DFT results

CCSD(T)//ωB97X-D3(BJ) run on homogeneous gas reaction in which Ru(CO)₄ oxidatively adds HCl to afford RuHCl(CO)₄ (remark: the same calculation in ωB97M-V missed its lab check on transition metals' reaction enthalpies) finished: ΔrH(298 K) = -135.5 kJ mol⁻¹
r²SCAN-D4//ωB97X-D3(BJ) run on gas-phase ligand-exchange reaction RuF₅ + Al(CH₃)₃ → Ru(CH₃)F₄ + Al(CH₃)₂F (remark: not checked against measurements) finished: ΔrH(298 K) = -272.4 kJ mol⁻¹
CCSD(T)//ωB97X-D3(BJ) run on gas-phase ligand-exchange reaction NbCl₅ + Zn(C₂H₅)₂ → Nb(C₂H₅)Cl₄ + Zn(C₂H₅)Cl (remark: not checked against measurements) finished: ΔrH(298 K) = -58.3 kJ mol⁻¹
CCSD(T)//PBE0-D3(BJ) run on gas-phase reaction Al(CH3CH(CH2)CH3)2(CH3O) → Al(CH3CH(CH2)CH3)(CH3CHCH2)(CH3O) + CH3 (remark: not checked against measurements) finished: ΔrH(298 K) = 331.7 kJ mol⁻¹
r²SCAN-D4//PBE0-D3(BJ) run on gas-phase reaction Mg(iBu)2 → MgH(iBu) + Me2C=CH2 (remark: not checked against measurements) finished: ΔH_rxn at 298 K = 86.6 kJ mol⁻¹
PBE0-D3(BJ) run on gas-phase reaction GeH3(OMe) → GeH2 + MeOH (remark: not checked against measurements) finished: ΔH_rxn at 298 K = 173.0 kJ mol⁻¹, reaction entropy at a temperature of 298 K and a pressure of 1 bar = 151 J/(mol K)
ωB97M-V//ωB97X-D3(BJ) run on homogeneous gas reaction in which Pt(CH₃)₂ oxidatively adds CH₃OH to afford PtH(CH₃O)(CH₃)₂ (remark: this method missed its lab check on transition metals' reaction enthalpies) finished: ΔrH(298 K) = -0.2 kJ mol⁻¹, Gibbs free energy of reaction at 100 °C and 1 bar = 58.8 kJ mol⁻¹, Gibbs free energy of reaction at 200 °C and 1 bar = 75.0 kJ mol⁻¹, Gibbs free energy of reaction at 300 °C and 1 bar = 91.0 kJ mol⁻¹, Gibbs free energy of reaction at 400 °C and 1 bar = 107.0 kJ mol⁻¹
PBE0-D3(BJ)//ωB97X-D3(BJ) run on gas-phase oxidative addition Rh(hfac)(CO)2 + H2 → RhH2(hfac)(CO)2, hfac: hexafluoroacetylacetonate (remark: the same calculation in ωB97M-V missed its lab check on transition metals' reaction enthalpies) finished: ΔrH(298 K) = 46.2 kJ mol⁻¹
PBE0-D3(BJ)//ωB97X-D3(BJ) run on gas-phase ligand-exchange reaction SiH(CH₃)₃ + Zn(C₂H₅)₂ → Si(CH₂CH₃)(CH₃)₃ + ZnH(C₂H₅) (remark: not checked against measurements) finished: ΔrH(298 K) = -27.6 kJ mol⁻¹
PW6B95-D3(BJ)//ωB97X-D3(BJ) run on the gas-phase reaction HfI4 + Si(OH)(NH2)3 → Hf(OSi(NH2)3)I3 + HI, second reactant: a molecular model of a silanol on nitride; surface modeled: silicon nitride (remark: not checked against measurements; the new group bends back onto the metal, which a surface may not allow) finished: ΔrH(298 K) = -59.5 kJ mol⁻¹
PW6B95-D3(BJ)//ωB97X-D3(BJ) run on gas-phase reaction WF6 + SiH(NH2)3 → WHF5 + SiF(NH2)3, second reactant: a molecular model of a hydride on nitride; surface modeled: silicon nitride (remark: not checked against measurements) finished: ΔrH(298 K) = 4.2 kJ mol⁻¹
ωB97M-V//PBE0-D3(BJ) run on gas-phase reaction In(OEt)3 + HF → InF(OEt)2 + EtOH (remark: not checked against measurements) finished: ΔH_rxn at 298 K = -31.1 kJ mol⁻¹, ΔG (298 K, 1 bar) = -40 kJ mol⁻¹, ΔG (500 K, 1 bar) = -47 kJ mol⁻¹, ΔG (700 K, 1 bar) = -54 kJ mol⁻¹
ωB97M-V//ωB97X-D3(BJ) run on vapor-phase conversion of MoO₂I₂ and SiH₃ into MoO₂I and SiH₃I by an abstraction mechanism (remark: this method missed its lab check on transition metals' reaction enthalpies) finished: ΔrH(298 K) = -49.6 kJ mol⁻¹, Gibbs free energy of reaction at 100 °C and 1 bar = -57.4 kJ mol⁻¹, Gibbs free energy of reaction at 200 °C and 1 bar = -59.6 kJ mol⁻¹, Gibbs free energy of reaction at 300 °C and 1 bar = -61.7 kJ mol⁻¹, Gibbs free energy of reaction at 400 °C and 1 bar = -63.7 kJ mol⁻¹
RPBE//PBE0-D3(BJ) run on the gas-phase reaction SiCl3OCH(CH3)2 → SiCl3OC(CH3)2 + H (remark: not checked against measurements) finished: ΔrH(298 K) = 365.7 kJ mol⁻¹
ωB97M-V//ωB97X-D3(BJ) run on the gas-phase ligand exchange Co(acac)2 + AlH3 → CoH(acac) + AlH2(acac), acac: acetylacetonate (remark: not checked against measurements) finished: ΔrH(298 K) = -69.1 kJ mol⁻¹, Gibbs free energy of reaction at 100 °C and 1 bar = -82.7 kJ mol⁻¹, Gibbs free energy of reaction at 200 °C and 1 bar = -87.2 kJ mol⁻¹, Gibbs free energy of reaction at 300 °C and 1 bar = -91.8 kJ mol⁻¹, Gibbs free energy of reaction at 400 °C and 1 bar = -96.6 kJ mol⁻¹
ωB97M(2)//PBE0-D3(BJ) run on the gas-phase reaction Mg(OEt)2 + H2O → Mg(OH)(OEt) + EtOH (remark: not checked against measurements) finished: ΔH_rxn at 298 K = 0.3 kJ mol⁻¹
PBE0-D3(BJ)//ωB97X-D3(BJ) run on gas-phase ligand exchange InCp + Al(CH3)3 → In(CH3) + Al(CH3)2Cp (remark: not checked against measurements) finished: ΔrH(298 K) = 99.2 kJ mol⁻¹
PW6B95-D3(BJ)//ωB97X-D3(BJ) run on addition channel of the gas-phase MoO₂Cl₂ + N₂H₄ reaction leading to MoO(NH₂NH)(OH)Cl₂ (remark: not checked against measurements) finished: ΔrH(298 K) = -34.1 kJ mol⁻¹
PW6B95-D3(BJ)//ωB97X-D3(BJ) run on gas-phase ligand-exchange reaction PtCl₂(CO)₂ + AlH(CH₃)₂ → PtHCl(CO)₂ + Al(CH₃)₂Cl (remark: not checked against measurements) finished: ΔrH(298 K) = -147.5 kJ mol⁻¹
RPBE//PBE0-D3(BJ) run on gas-phase reaction Hf(CH3)2Cp2 → Hf(CH3)2Cp + Cp (remark: not checked against measurements) finished: ΔrH(298 K) = 336.8 kJ mol⁻¹
r²SCAN+rVV10//PBE0-D3(BJ) run on gas-phase reaction SiBr3Cl → SiBr3 + Cl (remark: not checked against measurements) finished: ΔrH(298 K) = 426.1 kJ mol⁻¹
CCSD(T)//ωB97X-D3(BJ) run on silylation channel of the gas-phase SiH₂Cl₂ + SiH₄ reaction leading to SiH₃SiHCl₂ + H₂ (remark: not checked against measurements) finished: ΔrH(298 K) = 16.3 kJ mol⁻¹
ωB97M-V//PBE0-D3(BJ) run on gas-phase reaction Zn(iPr)2 → ZnH(iPr) + propene (remark: not checked against measurements) finished: ΔH_rxn at 298 K = 79.0 kJ mol⁻¹, ΔG (298 K, 1 bar) = 31 kJ mol⁻¹, ΔG (500 K, 1 bar) = -5 kJ mol⁻¹, ΔG (700 K, 1 bar) = -40 kJ mol⁻¹
ωB97M(2)//PBE0-D3(BJ) run on gas-phase reaction SiH3OH → SiH2OH + H (remark: not checked against measurements) finished: ΔrH(298 K) = 389.2 kJ mol⁻¹